Simulation summary

[GGA-PBEsol] LaAlSiO in P63mc, at 5 GPa: volume per atom = 18 A^3/atom
[SevenNet-0 (machine-learned potential)] strontium hafnium titanium oxide (Sr3HfTiO7) in I4mm, (110) biaxial strain, ε = +2.25%: volume per atom = 15 A^3/atom